## O6 Rh1 Sb1 Sn1 (P4$_2$nm, #102), for T = 300 K
DFT-r2SCAN results
frequency at which the normalised accumulated lattice thermal conductivity for 100 nm crystallites reaches 50%: 124 cm-1
frequency at which the normalised accumulated lattice thermal conductivity for 100 nm crystallites reaches 90%: 255 cm-1

## Ag1 Al1 O4 Si1 (I-4, #82), for T = 600 K
DFT-r2SCAN results
50% thermal conductivity accumulation frequency: 108 cm-1
90% thermal conductivity accumulation frequency: 426 cm-1